monoclinic XeC2O4F2 (C2/m) by r²SCAN+D3(BJ) (remark: without LO-TO splitting) -> highest phonon wavenumber at q = 0 (without LO–TO splitting) 2382 cm-1
C12H20CoN2O12 (C2/m), at 1.5 GPa by rVV10 (remark: without LO-TO splitting) -> highest phonon wavenumber at q = 0 (without LO–TO splitting) 3351 cm-1
orthorhombic Hg5STe4 (Imm2) by Stillinger-Weber (force field) (remark: without LO-TO splitting) -> highest phonon wavenumber at q = 0 (without LO–TO splitting) 326 cm-1
orthorhombic NiTiGe4 (F222) by DFT-HSE06 (remark: without LO-TO splitting) -> highest phonon wavenumber at q = 0 (without LO–TO splitting) 361 cm-1
monoclinic WAs4 (C2/c) by SevenNet-0 (machine-learned potential) (remark: doubtful: it relaxed to a cell whose proportions differ from the given one's by over 8%; without LO-TO splitting) -> highest phonon wavenumber at q = 0 (without LO–TO splitting) 237 cm-1
tetragonal TlAuTe2 (I-42d) by PET-MAD-S 1.6 (machine-learned potential) (remark: without LO-TO splitting) -> highest phonon wavenumber at q = 0 (without LO–TO splitting) 136 cm-1
rhombohedral NbLiSe3 (R-3) by MACE-MPA-0 (machine-learned potential) (remark: without LO-TO splitting) -> highest phonon wavenumber at q = 0 (without LO–TO splitting) 251 cm-1
Y3CoZn2Al3 (P-62m) by SevenNet-l3i5 (machine-learned potential) (remark: without LO-TO splitting) -> highest phonon wavenumber at q = 0 (without LO–TO splitting) 269 cm-1